Computed values

Crystal; Space group; Case; Theory; Result
orthorhombic bismuth oxide; Pccn; (110) surface plane; r²SCAN; surface energy σ 0.20 J/m2
rhombohedral YBi3O6; R-3; temperature: 300; PET-MAD, anharmonic (SCPH), at 300 K, on a structure that the potential relaxed and DFT didn't; MLIP-based SCPH volume V at T = 300 K 17.38 Å^3/atom